GGA-PBEsol predicts that randomly placed Rh atoms on W sites in cubic W in Im3̄m, #229 (12.0 per 100 lattice sites) has a smallest nearest-neighbour separation between rhodium atoms of 2.72 Å, a closest Rh···W contact of 2.56 Å and a smallest nearest-neighbour separation between tungsten atoms of 2.61 Å.

GGA-PBEsol gives amorphous Rh35Ti65 (melt-quenched) (remark: a learned potential made the glass) a min. Rh–Rh NN distance of 2.53 Å, a smallest distance between rhodium and titanium atoms of 2.31 Å and a min. Ti–Ti NN distance of 2.49 Å.